Simulation summary

rigid-ion Morse (force field) run on rutile SnO2 (space group P42/mnm) (remark: without LO-TO splitting) finished: maximum zone-center phonon frequency (no LO-TO splitting) = 857 cm⁻¹ [measured: highest zone-centre phonon 782 cm⁻¹ (rutile, single crystal, B2g, Raman active)]
DFT-PBEsol run on indium gallium antimonide In₅GaSb₆ (space group C2/m), at a pressure of 2 GPa (remark: doubtful) finished: average DOS within approximately ±0.4 eV of the Fermi level = 0.524 states/eV per atom